Calculated properties

With PBEsol, we obtain for VSiC2 (P3m1) (on the lattice of NbSiC2) (remark: doubtful) a DOS within ~0.2 eV of EF of 0.523 states/eV per atom and a spin polarisation near the Fermi level of 5.00 %. Calculations on W2Mo2Se5Te3 (P3m1) (+2.4% shear strain between [11-20] and [1-100]) with LDA (remark: doubtful: the gap is so narrow that the bands may be inverted) yield an effective mass of electrons of 0.68 mₑ. Calculations on ordered LiGa0.5Al0.5Ge (R3m, No. 160) with PBE yield a lattice parameter a of 4.274 Å, a unit-cell parameter c of 20.91 Å, a density ρ of 3.852 g/cc, a mean nearest-neighbour distance of 2.609 Å, a shortest Al–X distance (X in the first shell) of 2.605 Å and a distance from Al to its farthest first-shell neighbor of 2.610 Å. Calculations on SnGeTe2 (P4/mmm) with HSE06 yield a computed band-gap energy of 0.00 eV.